{"compound": "gaseous WF(NH2)", "system": "name: amidofluorotungsten", "method": "ωB97M-V//ωB97X-D3(BJ)", "remark": "a ground state's spin is unsure", "W 6s character of the orbital vacated on vertical ionization [%]": 62, "W 5d character of the orbital vacated on vertical ionization [%]": 34, "r.m.s. radius of the orbital that loses an electron on vertical ionisation [angstrom]": 1.7}
{"compound": "reaction SiCl* → Cl* + Si* on Si-terminated TiSi(210) (axes b < c < a)", "method": "harmonic transition-state theory on RPBE//rev-vdW-DF2", "log10 k_fwd (s⁻¹) at 200 °C": 11.2, "log10 k_fwd (s⁻¹) at 300 °C": 11.5, "log10 k_fwd (s⁻¹) at 400 °C": 11.7, "log10 of the reverse reaction rate per site in s⁻¹ at unit coverages and 300 °C": 8.1}